Task: estimate the HSE06 + spin-orbit coupling result for holes in monoclinic HfO2 (P21/c).
Answer: Seebeck coefficient S at T = 300 K and doping concentration 1e+18 cm⁻³ 678 uV/K, Seebeck coefficient S at T = 300 K and doping concentration 1e+19 cm⁻³ 481 uV/K, Seebeck coefficient S at T = 300 K and doping concentration 1e+20 cm⁻³ 286 uV/K and Seebeck coefficient S at T = 300 K and doping concentration 1e+21 cm⁻³ 105 uV/K